Computed values

compound, symmetry, theory, remark, result
W7Mo, Im-3m, r2SCAN, -, net magnetic moment 0.00 μB/atom
bilayer NbSeS, -, r²SCAN+rVV10, this method failed a lab check: work of separation, work of separation 0.392 J/m²
Li2Mg2Ga, "Cmcm, no. 63", r2SCAN, -, bulk modulus 36 GPa
TiSi2 (111) (Fddd) with a ZrSi (010) (Cmcm) overlayer, -, r²SCAN+rVV10, -, work of separation 2.27 J/m²; shortest distance across 2.29 Å; contact potential -0.0405 eV
Pm-3n Nb3Pt(111) on P-3m1 PtTe2(0001), -, r²SCAN+rVV10, -, work of separation 2.58 J/m²; shortest distance across 2.75 Å; contact potential -0.592 eV
"CuPN2 (110) (I-42d) with an YPt3 (110) (Pm-3m) overlayer, lattice match 2", -, r²SCAN+rVV10, this method failed a lab check: work of separation, work of separation 2.65 J/m²
InAs (100) (F-43m) with an YInO3 (10-10) (P63cm) overlayer, -, r²SCAN+rVV10, -, work of separation 1.23 J/m²; shortest distance across 2.12 Å; interface dipole -1.04 eV
Au (001)/MoN-terminated δ-MoN-structured MoN (11−20) interface, -, r²SCAN+rVV10, -, work of separation 2.50 J/m²; work of adhesion (at most twice the metal's surface energy) 2.50 J/m²; spacing 2.25 Å